Computed values

Crystal & Symmetry & Method & Result \\
\hline
tetragonal Ca$_{2}$Sn$_{2}$AsP & P4mm & PET-MAD-S 1.6 (machine-learned potential) & G$_{VRH}$ 29.30 GPa; isotropic Young's modulus in the Voigt–Reuss–Hill (VRH) scheme 72.49 GPa; C$_{11}$ 84.81 GPa; C$_{12}$ 44.21 GPa; C$_{13}$ 13.64 GPa; C$_{33}$ 101.5 GPa \\
monoclinic Sc$_{6}$SnSi$_{2}$Te$_{3}$ & C2/m & PET-OMAD-S (machine-learned potential) & G$_{VRH}$ 40.98 GPa; isotropic Young's modulus in the Voigt–Reuss–Hill (VRH) scheme 102.2 GPa; highest zone-center phonon frequency of the computed cell 321.8 cm⁻¹; mixing enthalpy with respect to R-3m Sc$_{2}$SiTe and R-3m Sc$_{2}$SnTe 7.019 meV atom⁻¹; Poisson's ratio ν$_{H}$ in the Hill approximation 0.247; speed of sound (longitudinal, polycrystalline) 4.953 km/s \\